| Compound | Symmetry | System | Theory | Result | observed |
|---|---|---|---|---|---|
| Br2LaZr | R3m, rhombohedral | (0001) in-plane biaxial strain of -1% | PBE+D3(BJ) | unit cell dimension a 3.652 Å; unit-cell edge length c 29.52 Å; crystal density 5.699 g/cm^3; average distance from each atom to its closest neighbor 2.907 Å; shortest Zr–neighbor distance in the first coordination shell 2.778 Å; distance from Zr to its farthest first-shell neighbor 2.778 Å | - |
| CoFe6Pt | P4/mmm, tetragonal | (001) in-plane biaxial strain of +1% | PBEsol | unit cell dimension a 4.086 Å; unit-cell edge length c 5.682 Å; crystal density 10.31 g/cm^3; average distance from each atom to its closest neighbor 2.468 Å; shortest Fe–neighbor distance in the first coordination shell 2.447 Å; distance from Fe to its farthest first-shell neighbor 2.989 Å | - |
| Y3AlO6 | Cm | at 4 GPa | PBE | unit cell dimension a 13.22 Å; unit cell dimension b 3.435 Å; unit-cell edge length c 6.091 Å; crystal density 4.682 g/cm^3; average distance from each atom to its closest neighbor 2.011 Å; avg. 1NN shell distance (Y site) 2.253 Å | - |
| Pr2Co2SiS8 | Cmc21 | - | PBE | unit cell dimension a 17.55 Å; unit cell dimension b 5.663 Å; unit-cell edge length c 10.71 Å | - |
| rutile F2Mg | P42/mnm, tetragonal | - | PBE | unit cell dimension a 4.684 Å; unit-cell edge length c 3.084 Å; crystal density 3.058 g/cm^3; average distance from each atom to its closest neighbor 2.010 Å | a = 4.621 Å (tetragonal), density = 3.148 g/cm³ (sellaite, artificial material) |
| CuSbTe2 | R-3m, rhombohedral | - | PBEsol | unit cell dimension a 4.100 Å; unit-cell edge length c 20.22 Å; crystal density 7.453 g/cm^3; average distance from each atom to its closest neighbor 2.839 Å | - |
| ordered MgCuSi0.5Ge0.5O4 | Imm2, orthorhombic | - | PBEsol | unit cell dimension a 5.737 Å; unit cell dimension b 5.932 Å; unit-cell edge length c 8.058 Å; crystal density 4.897 g/cm^3; average distance from each atom to its closest neighbor 1.808 Å; shortest Si–neighbor distance in the first coordination shell 1.667 Å | - |
| AgPtRu2 | P3m1, trigonal | external pressure of 4 GPa | r²SCAN | unit cell dimension a 2.734 Å; unit-cell edge length c 27.09 Å; crystal density 14.35 g/cm^3; average distance from each atom to its closest neighbor 2.658 Å; shortest Ag–neighbor distance in the first coordination shell 2.734 Å; distance from Ag to its farthest first-shell neighbor 2.890 Å | - |